Computed values

Within PBEsol+DMFT, Sn substituting for Al (next to 9 Al and 3 Cr) in Cr5Al8 (R3m) (1 in 16) is found to have a largest lasting magnetic moment of any d shell in the paramagnetic regime of 0.902 μ_B and a largest instantaneous d-electron local moment of 2.215 μ_B.
Sc4Te4Se (P-1, No. 2) was studied in DFT-PBEsol, where its calculated bandgap energy equals 0.00 eV.
Li2YO6I(11-20) surface (R-3, No. 148) (5.1 Å film) was studied in HISS, where its calculated smallest direct gap equals 4.018 eV.
Within WC, Li12As2BiP (Imm2, No. 44) (remark: doubtful: it includes the strain energy of another functional's geometry) is found to have an enthalpy of mixing ΔH_mix from the P-6m2 end members Li6AsBi and Li6AsP of 4.396 meV per atom.
Substitutional Cu on the Mg site in MgHgO2 (R-3m, No. 166) (1 in 13) was studied in DFT-PBEsol, where its ΔE_sub equals 5.13 eV.
Li2CdSiSe4 (I-42m) was studied in DFT (LDA), where its formation energy from the elements equals -0.82 eV per atom.
Pb3Sn2STe4(11-20) surface (R3m, No. 160) (6.7 Å film) was studied in DFT (LDA), where its conduction band minimum below the vacuum level equals 4.14 eV.
Within r²SCAN+rVV10, Ru2CoNi2Al3 (R3m, No. 160) is found to have a density of states N(E) averaged over approximately E_F ± 0.2 eV of 0.562 states/eV per atom, a spin polarization ratio near the Fermi energy of -55.79 % and a maximum atom-resolved spin moment of 2.171 μ_B.
Within PBEsol+DMFT, MnFePtNi3 (P4mm, No. 99) is found to have a largest lasting magnetic moment of any d shell in the paramagnetic regime of 3.360 μ_B and a largest instantaneous d-electron local moment of 3.554 μ_B.
A (10-10) film of Mg5Cu (about 9 Å thick ({11-20} on the underlying hexagonal axes), with Zn for the outermost Mg) was studied in optB88-vdW (remark: doubtful), where its density of states N(E) averaged over approximately E_F ± 0.2 eV equals 0.414 states/eV per atom.
Within DFT-PBEsol, Y3CuO6(110) surface (P-1, No. 2) (8.6 Å film) is found to have a calculated bandgap energy of 0.74 eV.
ZrTiVN4 (Cmc2_1, No. 36) was studied in GFN1-xTB (tight binding) (remark: doubtful: it relaxed to a cell whose proportions differ from the given one's by over 8%), where its enthalpy of mixing ΔH_mix from the Cmcm end members ZrTi2N4 and ZrV2N4 equals -33.64 meV per atom.